Calculated properties

B_Ge or B_Si at the Ge/Si₀.₂₅Ge₀.₇₅(001) heterointerface, 0.79×10¹⁴ cm⁻² by r2SCAN (remark: the alloy is an ordered stand-in) -> segregation energy from bulk Si₀.₂₅Ge₀.₇₅ -0.10 eV, ΔE_seg (bulk Ge → interface) 0.02 eV
C54-TiSi₂(111)/Si(001) interface with Ge substituted for Si, 0.56×10¹⁴ cm⁻² by r2SCAN (remark: an idealized interface; this method failed its lab check) -> ΔE_seg (bulk Si → interface) -0.03 eV, interface segregation energy relative to bulk C54-TiSi₂ -0.32 eV, Schottky barrier height change for electrons relative to the clean interface -0.01 eV
Ni_Ti at the TiSi(101)/Si(001) interface, 1.69×10¹⁴ cm⁻² by r2SCAN (remark: another sort of site lies lower; a lone dopant may differ; an idealized interface; this method failed its lab check) -> segregation energy from bulk TiSi -0.22 eV, Schottky barrier height change for electrons relative to the clean interface 0.10 eV
Si→B substitution at the CoSi(001)/Si(001) junction interface, 1.35×10¹⁴ cm⁻² by r2SCAN (remark: the contact is strongly strained; the reference site may not be converged; an idealized interface; this method failed its lab check) -> ΔE_seg (bulk Si → interface) -0.75 eV, segregation energy from bulk CoSi -1.19 eV, site energy inside CoSi with respect to that inside Si 0.44 eV
C in place of Si at the interface of HfSi2(010) on Si(001), 0.42×10¹⁴ per cm² by r2SCAN (remark: another sort of site lies lower; the contact is strongly strained; an idealized interface; this method failed its lab check) -> ΔE_seg (bulk Si → interface) -0.31 eV, segregation energy from bulk HfSi₂ -0.99 eV
Co in place of Pt at the interface of PtSi(110) on Si(111), 1.3×10¹⁴ per cm² by r2SCAN (remark: an idealized interface; this method failed its lab check) -> segregation energy from bulk PtSi 0.36 eV, Schottky barrier height change for electrons relative to the clean interface 0.05 eV
Ge in place of Si at the interface of CoSi2(001) on Si(001), with half a plane of Co, 1.69×10¹⁴ per cm² by HSE06 (remark: the contact is strongly strained; an idealized interface; the same calculation in r2SCAN failed its lab check) -> ΔE_seg (bulk Si → interface) -0.02 eV, segregation energy from bulk CoSi₂ -0.61 eV, site energy inside CoSi₂ with respect to that inside Si 0.59 eV
Sn in place of Ga or In at the interface of In0.25Ga0.75N on GaN(0001), 2.85×10¹⁴ per cm² by r2SCAN -> segregation energy from bulk GaN -0.29 eV, segregation energy from bulk In₀.₂₅Ga₀.₇₅N -0.02 eV, partition energy in In₀.₂₅Ga₀.₇₅N relative to GaN -0.26 eV
C_As at the In₀.₅Al₀.₅As/In₀.₅Ga₀.₅As(001) interface, 0.72×10¹⁴ cm⁻² by r2SCAN -> segregation energy from bulk In₀.₅Ga₀.₅As -0.22 eV, segregation energy from bulk In₀.₅Al₀.₅As -0.06 eV
substitutional Cd on the Al, Ga or In site at the In₀.₅Al₀.₅As/In₀.₅Ga₀.₅As(001) heterointerface, 1.44×10¹⁴ cm⁻² by r2SCAN -> segregation energy from bulk In₀.₅Ga₀.₅As 0.02 eV, segregation energy from bulk In₀.₅Al₀.₅As -0.11 eV, partition energy in In₀.₅Al₀.₅As relative to In₀.₅Ga₀.₅As 0.14 eV
substitutional Te on the As site at the TiN(001)/In₀.₅Ga₀.₅As(001) interface, 1.44×10¹⁴ cm⁻² by r2SCAN (remark: the reference site may not be converged; an idealized interface; this method failed its lab check on Si and Ge) -> segregation energy from bulk In₀.₅Ga₀.₅As -1.14 eV
Pd_Ni at the NiSi₀.₅Ge₀.₅(010)/Si₀.₅Ge₀.₅(001) interface, 0.81×10¹⁴ cm⁻² by r2SCAN (remark: an idealized interface; this method failed its lab check) -> segregation energy from bulk NiSi₀.₅Ge₀.₅ -0.24 eV, Schottky barrier height change for electrons relative to the clean interface -0.01 eV
Al in place of Si at the interface of TiSi(010) on Si(110), 0.8×10¹⁴ per cm² by r2SCAN (remark: the contact is strongly strained; the reference site may not be converged; an idealized interface; this method failed its lab check) -> ΔE_seg (bulk Si → interface) -1.34 eV, segregation energy from bulk TiSi -1.34 eV
H as an interstitial at the interface of Ti5Si3(0001) on Si0.5Ge0.5(111), 1.88×10¹⁴ per cm² by r2SCAN (remark: the contact is strongly strained; an idealized interface; this method failed its lab check) -> segregation energy from bulk Si₀.₅Ge₀.₅ -1.54 eV, segregation energy from bulk Ti₅Si₃ 0.69 eV, partition energy in Ti₅Si₃ relative to Si₀.₅Ge₀.₅ -2.23 eV
H_i at the C54-TiSi₂(311)/Si(111) interface, 1.3×10¹⁴ cm⁻² by r2SCAN (remark: the contact is strongly strained; an idealized interface; this method failed its lab check) -> ΔE_seg (bulk Si → interface) -1.42 eV, interface segregation energy relative to bulk C54-TiSi₂ -0.26 eV, partition energy E_part, TiSi₂ (C54) vs. silicon, positive if the dopant prefers Si -1.17 eV
In in place of Ge at the interface of GaAs on Ge(001), 1.55×10¹⁴ per cm² by r2SCAN -> ΔE_seg (bulk Ge → interface) -0.69 eV
CoSi₂/Si(001) contact with a half-occupied Co interface layer and Ga dopant atoms on interfacial Si sites, 0.84×10¹⁴ cm⁻² by r2SCAN (remark: the contact is strongly strained; an idealized interface; this method failed its lab check) -> ΔE_seg (bulk Si → interface) -0.66 eV, segregation energy from bulk CoSi₂ -0.62 eV
C_As at the Al₀.₅Ga₀.₅As/GaAs(001) interface, 0.78×10¹⁴ cm⁻² by r2SCAN -> segregation energy from bulk GaAs -0.24 eV, segregation energy from bulk Al₀.₅Ga₀.₅As -0.07 eV
In in place of Ge or Si at the interface of Ti5Si3(0001) on Si0.5Ge0.5(111), 0.63×10¹⁴ per cm² by r2SCAN (remark: another sort of site lies lower; the contact is strongly strained; an idealized interface; this method failed its lab check) -> segregation energy from bulk Si₀.₅Ge₀.₅ -1.29 eV, segregation energy from bulk Ti₅Si₃ -1.64 eV
Sb replacing As or P at the interface of In₀.₅Ga₀.₅P grown on GaAs(001), 1.56×10¹⁴ cm⁻² by r2SCAN -> segregation energy from bulk GaAs 0.00 eV, segregation energy from bulk In₀.₅Ga₀.₅P -0.14 eV, partition energy in In₀.₅Ga₀.₅P relative to GaAs 0.13 eV, change in the band offsets of In₀.₅Ga₀.₅P relative to GaAs 0.00 eV
hydrogen interstitial at the NiGe(010)/Ge(001) interface, 1.55×10¹⁴ cm⁻² by r2SCAN (remark: another sort of site lies lower; an idealized interface; this method failed its lab check) -> ΔE_seg (bulk Ge → interface) -1.34 eV, segregation energy from bulk NiGe -0.48 eV, site energy inside NiGe with respect to that inside Ge -0.85 eV
Si on the shared Ga/In sublattice at the interface of TiN(001) with In₀.₅Ga₀.₅As(001), 0.72×10¹⁴ cm⁻² by r2SCAN (remark: a nearly equal site gives another shift; an idealized interface; this method failed its lab check on Si and Ge) -> segregation energy from bulk In₀.₅Ga₀.₅As -0.51 eV
(212)-oriented NiSi contact on (001)-oriented silicon, with tin substituted for silicon at the interface, 1.69×10¹⁴ cm⁻² by HSE06 (remark: the contact is strongly strained; an idealized interface; the same calculation in r2SCAN failed its lab check) -> ΔE_seg (bulk Si → interface) -0.53 eV, segregation energy from bulk NiSi -0.87 eV, site energy inside NiSi with respect to that inside Si 0.34 eV
substitutional O on the As site at the NiAl(001)/GaAs(001) interface, 0.78×10¹⁴ cm⁻² by r2SCAN (remark: an idealized interface; this method failed its lab check on Si and Ge) -> segregation energy from bulk GaAs -2.10 eV, Schottky barrier height change for electrons relative to the clean interface 0.01 eV